DFT results

When mobile electrons in BiTe2 (C2/m) is calculated with r2SCAN+SOC (remark: The undoped crystal's own electrons and holes change the coefficient by 10 μV/K or more up to 10¹⁸ per cm³ at 300 K, up to 10¹⁹ at 600 K and up to 10²⁰ at 900 K, and the second set's often at heavier doping and lower temperature too. Those values, of which some even have their sign reversed, hang on the gap, and on giving electrons and holes the same relaxation time. r2SCAN usually makes a gap too narrow. HSE06 gives these bands a gap of 0.15 eV), the highest power factor over relaxation time (with a coefficient of at least 100 microvolt per K, 300 K) is 3.9 ×10¹⁰ W/(m K² s). When mobile electrons in TlAs2O6 (P-31m) is calculated with HSE06+SOC, the highest power factor over relaxation time (300 K) is 2.2 ×10¹⁰ W/(m K² s), the highest power factor over relaxation time (600 K) is 5.8 ×10¹⁰ W/(m K² s) and the highest power factor over relaxation time (900 K) is 9.8 ×10¹⁰ W/(m K² s). When holes in Ga8SbAs7 (F-43m) is calculated with HSE06+SOC, the highest power factor over relaxation time (300 K) is 5.9 ×10¹⁰ W/(m K² s), the highest power factor over relaxation time (600 K) is 21 ×10¹⁰ W/(m K² s) and the highest power factor over relaxation time (900 K) is 41 ×10¹⁰ W/(m K² s). When mobile electrons in RuBiSe (P2_1/c) is calculated with HSE06+SOC, the highest power factor over relaxation time (with a coefficient of at least 100 microvolt per K, 300 K) is 7.3 ×10¹⁰ W/(m K² s). When electrons in Ba2CaMgAl2F14 (C2/c) is calculated with HSE06+SOC, the highest power factor over relaxation time (300 K) is 2.9 ×10¹⁰ W/(m K² s), the highest power factor over relaxation time (600 K) is 8.3 ×10¹⁰ W/(m K² s) and the highest power factor over relaxation time (900 K) is 14 ×10¹⁰ W/(m K² s). We ran r2SCAN+SOC on mobile electrons in SnTi3O7 (P2_1/m) and found that its highest power factor over relaxation time (300 K) is 10 ×10¹⁰ W/(m K² s), its highest power factor over relaxation time (600 K) is 20 ×10¹⁰ W/(m K² s) and its highest power factor over relaxation time (900 K) is 23 ×10¹⁰ W/(m K² s). We ran HSE06+SOC on electrons in Na6(SO4)2ClF (Fm-3m) and found that its highest power factor over relaxation time (300 K) is 3.1 ×10¹⁰ W/(m K² s), its highest power factor over relaxation time (600 K) is 8.6 ×10¹⁰ W/(m K² s) and its highest power factor over relaxation time (900 K) is 15 ×10¹⁰ W/(m K² s). When electrons in Sr2CaAl2As4 (C2/m) is calculated with r2SCAN+SOC (remark: The undoped crystal's own electrons and holes change the coefficient by 10 μV/K or more up to 10¹⁸ per cm³ at 600 K and up to 10¹⁹ at 900 K, and the second set's often at heavier doping and lower temperature too. Those values hang on the gap, and on giving electrons and holes the same relaxation time. r2SCAN usually makes a gap too narrow. HSE06 gives these bands a gap of 0.78 eV), the highest power factor over relaxation time (with a coefficient of at least 100 microvolt per K, 300 K) is 4.9 ×10¹⁰ W/(m K² s) and the highest power factor over relaxation time (with a coefficient of at least 100 microvolt per K, 600 K) is 18 ×10¹⁰ W/(m K² s). When electrons in Li4GeO4 (Cmcm) is calculated with HSE06+SOC, the highest power factor over relaxation time (300 K) is 3.1 ×10¹⁰ W/(m K² s), the highest power factor over relaxation time (600 K) is 8.7 ×10¹⁰ W/(m K² s) and the highest power factor over relaxation time (900 K) is 15 ×10¹⁰ W/(m K² s). We ran HSE06+SOC on mobile electrons in trisilver phosphate (C2/c) and found that its highest power factor over relaxation time (300 K) is 3.2 ×10¹⁰ W/(m K² s), its highest power factor over relaxation time (600 K) is 9.0 ×10¹⁰ W/(m K² s) and its highest power factor over relaxation time (900 K) is 16 ×10¹⁰ W/(m K² s). We ran HSE06+SOC on valence-band holes in In2Te2Se (I4_1md) and found that its highest power factor over relaxation time (300 K) is 12 ×10¹⁰ W/(m K² s), its highest power factor over relaxation time (600 K) is 34 ×10¹⁰ W/(m K² s) and its highest power factor over relaxation time (900 K) is 51 ×10¹⁰ W/(m K² s). We ran r2SCAN+SOC on mobile electrons in HfMgN2 (R-3m) and found that its highest power factor over relaxation time (300 K) is 11 ×10¹⁰ W/(m K² s), its highest power factor over relaxation time (600 K) is 30 ×10¹⁰ W/(m K² s) and its highest power factor over relaxation time (900 K) is 54 ×10¹⁰ W/(m K² s). When valence-band holes in CaSr3Te4 (Cmmm) is calculated with HSE06+SOC, the highest power factor over relaxation time (300 K) is 5.2 ×10¹⁰ W/(m K² s), the highest power factor over relaxation time (600 K) is 14 ×10¹⁰ W/(m K² s) and the highest power factor over relaxation time (900 K) is 25 ×10¹⁰ W/(m K² s). When electrons in Ca3SiO4Br2 (P-1) is calculated with r2SCAN+SOC, the highest power factor over relaxation time (300 K) is 2.6 ×10¹⁰ W/(m K² s), the highest power factor over relaxation time (600 K) is 7.2 ×10¹⁰ W/(m K² s) and the highest power factor over relaxation time (900 K) is 12 ×10¹⁰ W/(m K² s). When electrons in SrAl2O(BO3)2 (R-3c) is calculated with r2SCAN+SOC, the highest power factor over relaxation time (300 K) is 3.1 ×10¹⁰ W/(m K² s), the highest power factor over relaxation time (600 K) is 7.9 ×10¹⁰ W/(m K² s) and the highest power factor over relaxation time (900 K) is 14 ×10¹⁰ W/(m K² s). When valence-band holes in orthorhombic perovskite sodium magnesium hydride is calculated with HSE06+SOC, the highest power factor over relaxation time (with a coefficient of at least 100 microvolt per K, 300 K) is 5.3 ×10¹⁰ W/(m K² s).